{"formula": "isolated slab with 6 metal-atom layers built from bulk P21/c HfO2 in the (010) orientation", "case": "at -1.5% biaxial strain, bare", "xc": "r²SCAN on r²SCAN+rVV10 geometries", "remark": "not checked against measurements", "γ_surf (mean of both faces, relative to the equally strained crystal) [J m⁻²]": 1.54, "energy with respect to strain-free monoclinic bulk (P21/c) [meV per cation]": 431.0, "energy of the equally strained parent crystal relative to the unstrained bulk monoclinic (P21/c) phase [meV per cation]": 20.9, "vacuum-level difference ΔE_vac between the two sides (absolute value) [eV]": 0.00}
{"formula": "acetone adsorbed on Si(100)-(2×1), with one H on each dimer atom", "case": "coverage 0.85 per nm², intact", "xc": "ωB97M-V//r²SCAN+rVV10", "remark": "not checked against measurements; at best metastable, as a reacted form is lower in r2SCAN+rVV10", "adsorption energy (negative if bound) [eV]": -0.45}
{"formula": "SiHCl3 adsorbed on freestanding graphene", "case": "coverage 0.77 per nm², intact", "xc": "r²SCAN+rVV10", "closest-contact distance between adsorbate Cl and surface C atoms not bonded to each other [angstrom]": 3.49, "maximum change in Si–H bond length upon adsorption [angstrom]": 0.000, "maximum change in Si–Cl bond length upon adsorption [angstrom]": 0.000}
{"formula": "isolated neutral Ti–Ti diatomic system", "case": "lowest electronic state found, head-on collision, by centre-of-mass energy", "xc": "scalar-relativistic MP2", "remark": "not checked against measurements; far from CCSD(T), as second order isn't enough", "classical turning point at 10 eV [angstrom]": 1.296, "classical turning point at 30 eV [angstrom]": 1.135}
{"formula": "gaseous Ni(PF3)", "case": "name: (trifluorophosphine)nickel", "xc": "ωB97X-D3(BJ)", "r(Ni-P) [angstrom]": 1.955}
{"formula": "electron-impact ion-pair formation from gas-phase SnH2Br2 giving SnH2Br⁺ and Br⁻", "xc": "CCSD(T)//ωB97X-D3(BJ)", "remark": "not checked against measurements", "thermochemical onset at 0 K [eV]": 7.77}
{"formula": "a-InGaZnO (In:Ga:Zn = 4:1:1)", "case": "O atom (neighbours In at 2.06 Å (which has 5 O), In at 2.10 Å (5 O), In at 2.13 Å (5 O); 2.61 Å from the defect) at an O vacancy (charge 0; the missing O was bonded to 2 In and 2 Ga; nearest metals Ga at 1.5 Å, Ga at 1.7 Å, In at 2.3 Å, In at 2.4 Å and Ga at 3.4 Å)", "xc": "r²SCAN ΔSCF", "remark": "not checked against measurements; a learned potential made the glass; the structure isn't a minimum in HSE06", "core-electron binding energy shift ΔCEBE of O 1s from the O mean in the defect-free film [eV]": -0.13}
{"formula": "cubic In2O3", "case": "mercury incorporated on the indium sublattice, in its lowest form at each charge", "xc": "HSE06 hybrid DFT", "remark": "the supercell may bias an open shell's anisotropy; not checked against measurements", "lowest principal elastic dipole moment at charge 0 (positive sign: defect expands the lattice) [eV]": 2.5, "middle principal value of the elastic dipole tensor P_ij at q = 0 (positive = expands the crystal) [eV]": 5.4, "largest eigenvalue of the defect force-dipole tensor at charge 0 (positive when the defect expands the lattice) [eV]": 6.5}
{"formula": "wurtzite CoO(0001) with 5.7 bridging OH per nm² (a model of cobalt's native oxide)", "case": "reaction O-H* + Hf(NMe2)4 → O-Hf(NMe2)3* + HNMe2 (Hf(NMe2)4 = tetrakis(dimethylamido)hafnium) at a full inhibitor layer of aniline (bound by aniline + OH* → C6H6N* + H2O; 3.6 per nm²), 1.40 nm² cell", "xc": "r²SCAN+rVV10", "Bader charge of the reacting Hf atom at the transition state [e]": 2.46, "Bader charge of the reacting N atom at the transition state [e]": -1.28}
{"formula": "H2(ads) + I(ads) → HI(ads) + H(ads) on Al/Sc-terminated Al3Sc(111)", "xc": "harmonic transition-state theory on optB88-vdW//rev-vdW-DF2", "remark": "the same calculation in rev-vdW-DF2 missed its lab check on barriers; a lower path, on which other bonds change too, may exist", "200 °C forward rate constant per site at unit coverages, log10(k/s⁻¹)": -3.3, "300 °C forward rate constant per site at unit coverages, log10(k/s⁻¹)": -0.6, "400 °C forward rate constant per site at unit coverages, log10(k/s⁻¹)": 1.4, "300 °C reverse rate constant per site at unit coverages, log10(k/s⁻¹)": 10.1}
{"formula": "the gas-phase dissociative ionization e⁻ + TiCl4(NMe3) → TiCl3(NMe3) + Cl⁺ + 2 e⁻", "xc": "PBE0-D3(BJ)//ωB97X-D3(BJ)", "remark": "not checked against measurements", "thermochemical onset at 0 K [eV]": 15.94}
{"formula": "clean NiAl(110)", "case": "surface Al atom (bonded to 6 Ni and 4 Al, and to O of the adsorbate; 0.1 Å above the adsorbate-free surface's top heavy atom; one of 2 alike) beside intact adsorbed HCHO, coverage 1.08 per nm²", "xc": "PBEsol ΔSCF on r²SCAN+rVV10 geometries", "remark": "its lab check passed, but had no case like this", "Al 2p3/2 relative binding energy (substrate line set to zero) [eV]": 0.39}
{"formula": "Ta(CH3O)(NH3)* decomposition to Ta(CH3O)* and NH3* over the N-terminated (10-11) facet of epsilon-TaN", "xc": "RPBE//rev-vdW-DF2", "activation energy from the adsorbed reactant [eV]": 0.65}
{"formula": "electron-impact dissociative attachment of SiHBr2 gas forming SiHBr and Br⁻", "xc": "r²SCAN-D4//ωB97X-D3(BJ)", "remark": "not checked against measurements", "thermochemical onset at 0 K [eV]": -0.33}
{"formula": "the gas-phase reaction Al(N(CH3)2)2(CH3) → AlH(N(CH3)2)(CH3) + CH3NCH2", "xc": "ωB97M-V//PBE0-D3(BJ)", "remark": "this method missed its lab check on main-group barriers", "transition-state enthalpy relative to reactants at 298 K, one step [kJ mol⁻¹]": 176.0}
{"formula": "diamond-structure Ge (Fd-3m) in which B replaces 0.781% of the atoms (N_B = 3.4×10²⁰ cm⁻³)", "case": "periodic array of neutral dopants, at the undoped r2SCAN lattice, site symmetry -43m", "xc": "r2SCAN meta-GGA", "remark": "not checked against measurements", "mean NN distance d_NN of B [angstrom]": 2.162, "off-centre displacement of boron [angstrom]": 0.00, "average distance from the original host atom to its nearest neighbors before substitution [angstrom]": 2.458}
{"formula": "amorphous InGaZnO4 with 6.9 OH per nm²", "case": "N atom (in C11H24N3Zr; bonded to H, 2 C and Zr; donating an H bond to O) of reacted ZrCp(NMe2)3 (turned into C11H24N3Zr (with H from the slab, on Ga and O)), coverage 0.86 per nm²", "xc": "r²SCAN+rVV10", "remark": "one small patch, and a learned potential made the glass; the surface is metastable, as it has a lower form; other products may be lower", "length of the N–H bond [angstrom]": 1.07, "length of the N–C bond [angstrom]": 1.48, "length of the N–Zr bond [angstrom]": 2.33, "H-bond distance between its own H and the accepting O atom [angstrom]": 1.59, "z coordinate relative to the highest non-hydrogen atom of the slab without adsorbate [angstrom]": 0.9}
{"formula": "Al3Ti-on-Al3Ti(110) thermal ALD (Al-terminated starting surface, TiI4 pulse, then Al(CH3)3 pulse, then H2 pulse)", "case": "doses: 10 Pa for 2 s then 100 Pa for 10 s then 100 Pa for 10 s, with 5 s purges", "xc": "a mean-field microkinetic model on optB88-vdW//rev-vdW-DF2 (worse than guessing on published processes)", "remark": "this model missed its lab check; saturation is unsure, as dense layers rebuild the surface; no growth of Al3Ti, with solid TiC favoured; that may be false, as this functional puts deposition too far uphill; the outcome rests on a by-product's vapour pressure, which is very unsure", "net number of Al atoms deposited per unit area per cycle at 200 °C [atoms/nm²]": -0.0084, "net number of Ti atoms deposited per unit area per cycle at 200 °C [atoms/nm²]": 0.00}
{"formula": "ScAu", "sg": "Pm-3m, cubic", "case": "r2SCAN structure", "xc": "DFT (PBEsol)", "remark": "the lattice has imaginary phonons at 295 K in one or more functionals", "average Fermi velocity [×10⁵ m/s]": 6.05}
{"formula": "surface dissociation step Al(CH3)2ClF* + * → Al(CH3)2F* + Cl* on Al/Rh-terminated RhAl(110)", "xc": "optB88-vdW//rev-vdW-DF2", "remark": "this method puts whole depositions too far uphill", "ΔE_rxn (species adsorbed separately) [eV]": -0.22}
{"formula": "fully strained (unrelaxed in-plane) epitaxial Nb layer on Rh(110)", "xc": "DFT (PBEsol)", "remark": "the same calculation in r2SCAN+rVV10 missed its lab check on wetting; the program warned about an electronic state", "E_b per atom at 1 ML vs. free atoms (positive = bound) [eV]": 8.34}
{"formula": "HCOOH adsorbed on α-cristobalite SiO2(101) with 4.9 F per nm²", "case": "coverage 0.61 per nm², intact", "xc": "HSE06-D3//r²SCAN+rVV10", "remark": "not checked against measurements", "adsorption energy (negative if bound) [eV]": -0.41}
{"formula": "Cl2 on an unpassivated Ge(100) wafer surface, p(2×2) with buckled dimers", "case": "coverage 0.78 per nm², reacted: split into 2 × Cl (on Ge), 1 Cl-Cl bond opened", "xc": "RPBE-D3//r²SCAN+rVV10", "remark": "the same calculation in r2SCAN+rVV10 missed its lab check", "adsorption energy of the reacted state relative to the gas-phase molecule (negative if exothermic) [eV]": -4.02}
{"formula": "Si at the Σ5 (001) twist grain boundary in fcc Rh", "case": "substituting on the most compressed Rh site, one solute atom per 0.72 nm²", "xc": "r2SCAN meta-GGA", "remark": "this method missed its lab check", "segregation energy relative to a substitutional site in bulk Rh (negative = favorable segregation) [eV]": -0.06}